Ca$_{2}$FeO$_{3}$I (space group P4/nmm, No. 129); r²SCAN+rVV10; magnetic moment per atom 0.00 μB/atom
Nb$_{6}$I$_{13}$F (space group C222$_{1}$, No. 20); r²SCAN+rVV10; mass density 5.35 g/cm^3; decomposition energy (negative if stable) 33 meV per atom; E$_{coh}$ 3.79 eV atom⁻¹
Ta$_{11}$TcGe$_{24}$ (space group Pmmm, No. 47); r2SCAN meta-GGA; magnetic moment per atom 0.00 μB/atom
(111)-oriented K$_{2}$PbSnIBrCl$_{4}$ surface (space group P-1, No. 2); r²SCAN+rVV10; surface energy σ 0.23 J/m^2
CuBe$_{2}$InTe$_{4}$ (space group I-4, No. 82); r²SCAN+rVV10; magnetic moment per atom 0.00 μB/atom
SrHfGe2O7 (space group C2); r2SCAN meta-GGA; electronic dielectric permittivity ε$_{el}$ (r2SCAN meta-GGA) 3.38
RbTa7Mo2N10 (space group Amm2); r²SCAN+rVV10; volume per atom 12.8 Å³/atom
Cu3ZnGa2Si5AsP12 (space group P1); r2SCAN meta-GGA; E$_{f}$ -0.29 eV atom⁻¹
LiTa$_{7}$O$_{12}$ (space group P-31m, No. 162); r2SCAN meta-GGA; magnetic moment per atom 0.00 μB/atom
LuRu$_{2}$P$_{2}$ (space group I4/mmm, No. 139); r2SCAN meta-GGA; magnetic moment per atom 0.00 μB/atom
(001)-oriented Na$_{4}$LiCu$_{5}$O$_{6}$F$_{2}$ surface (space group P2$_{1}$/m, No. 11); r2SCAN meta-GGA; work function φ 4.35 eV
LiCaYMgS$_{4}$ (space group P2/m, No. 10); r²SCAN with spin-orbit coupling; relative weight of the Rashba component in the r2SCAN conduction-band-edge spin texture 0.00 %; valley splitting energy at the top of the valence band with the r2SCAN meta-GGA 0.000 meV
La$_{6}$Cu$_{5}$Sb$_{8}$ (space group I-4, No. 82); r2SCAN meta-GGA; shear modulus G 41 GPa; Young modulus 104 GPa
(101)-oriented Rh$_{2}$BiSb surface (space group Pmn2$_{1}$, No. 31); r2SCAN meta-GGA (remark: on the Bi side of (101), nearest to Rh); r2SCAN activation energy for H$_{2}$ dissociation from the gas phase 0.08 eV
K$_{8}$Ag$_{8}$Mg$_{8}$HfSn$_{7}$O$_{32}$ (space group P1, No. 1), Pd replacing Ag; r²SCAN+rVV10, against HSE06's band edges; depth of the deepest CTL from the closest band edge 0.90 eV; donor ionization energy 1.89 eV; acceptor CTL w.r.t. VBM 2.00 eV; defect capture barrier E$_{b}$ (classical) 2.18 eV; acceptor-related photoluminescence band maximum ħω_max 1.59 eV
spinel CdSc$_{2}$Se$_{4}$; HSE06 hybrid DFT; theoretical E$_{g}$^dir 1.37 eV; theoretical band gap in the presence of spin-orbit coupling 1.22 eV
Ca$_{3}$YO$_{4}$ (space group P4/mmm, No. 123); r2SCAN meta-GGA; E$_{f}$ -3.16 eV atom⁻¹
Li$_{2}$Ga$_{2}$TiGeO$_{8}$ (space group P222$_{1}$, No. 17); r2SCAN meta-GGA; shear modulus G 84 GPa; Young modulus 216 GPa
NdSmGa2O6 (space group P21/m); r2SCAN meta-GGA; compression modulus 190 GPa
Sr$_{8}$Ca$_{7}$AgO$_{16}$ (space group C2/m, No. 12); r²SCAN0; site magnetic moment (max.) 0.39 μ_B; saturation magnetic polarisation J$_{s}$ 0.02 T; min(E$_{non}$-FM) − E$_{FM}$ -1 meV per magnetic atom
AgHgTeI (space group Pmma, No. 51); HSE06+D3; E$_{f}$ -0.22 eV atom⁻¹
zirconium (space group Cmcm, No. 63); r2SCAN meta-GGA; mass density 6.50 g/cm^3; decomposition energy (negative if stable) 49 meV per atom; E$_{coh}$ 5.64 eV atom⁻¹; DOS(E$_{F}$) 1.19 per eV per atom [experimental value: Zr (P63/mmc): density = 6.44 g/cm³ (298 K), cohesive energy = 6.31 eV per atom (atomisation enthalpy)]
Ba7CoV6O21Cl4 (space group Cmcm), neutral O vacancy; r²SCAN+U; vacancy-induced change in total magnetic moment -2 μ_B
GdHfTaO$_{6}$ (space group Pna2$_{1}$, No. 33), elements: metals; r2SCAN meta-GGA; formation energy E$_{f}$ of the most favorable swap defect between two different elements 0.23 eV